DFT results

formula, space group, method, result
"10 µm, 2×10¹⁵ cm⁻³ doped 2H-Al3GaN4 drift layer", -, Quantum ESPRESSO (PBE), breakdown voltage 3320 V; log10 of the tunnelling current at breakdown -8.43 A/cm²; electrons' drift velocity at breakdown 1.02 10⁷ cm/s
CH3|Ge4|H with 5×10¹² holes per cm², -, "VASP (PBE, rigid bands)", Stark shift of the gap -17 meV; gate voltage 0.655 V; capacitance-equivalent thickness 1.82 nm
Ba4Al2Hf2O11, P63/mmc, r²SCAN, energy above competing phases 40 meV/atom
Lu2CuAgPb2, P3m1, r²SCAN, magnetic moment 0.00 μB/atom